DFT results

compound; symmetry; system; method; remark; surface energy [J/m2]
ScZrN2; P4/mmm; (110) face, 4.5 Å thick layer; PBEsol; -; 1.60
PdAu6In2; C2/m; (010) face, 8.2 Å thick layer; HSE06; doubtful: it includes the strain energy of another functional's geometry; 1.00
RbSnCl2I; P-1; (110) face, 18.4 Å thick layer; r²SCAN+SOC; doubtful: it includes the strain energy of another functional's geometry; 0.11
Mn2TiS4; C2/m; (110) face, 9.4 Å thick layer; PBEsol; -; 0.82
Pt4CuAl3; Fmmm; (100) face, 9.9 Å thick layer; r²SCAN+SOC; doubtful: it includes the strain energy of another functional's geometry; 1.84
AuCuZn2; Pmmn; (100) face, 11.0 Å thick layer; r2SCAN; -; 1.00
Ti3Mo2Zn; P4/mmm; (101) face, 6.0 Å thick layer; HSE06; doubtful: it includes the strain energy of another functional's geometry; 2.38
HfTiNi2; P21/m; (010) face, 7.9 Å thick layer; HISS; doubtful: it includes the strain energy of another functional's geometry; 2.31
alpha-polonium; -; (311) face, 8.0 Å thick layer; PBEsol; -; 0.32
Mg2La3Au3Sn; Amm2; (010) face, 19.6 Å thick layer; PBEsol; -; 1.18
Au8Cu; I4/mmm; (001) face, 5.9 Å thick layer; r²SCAN+D3(BJ); doubtful: it includes the strain energy of another functional's geometry; 1.54
HfTa2Ge2; P4/mbm; (100) surface, 6.9 Å film; PBEsol; -; 2.48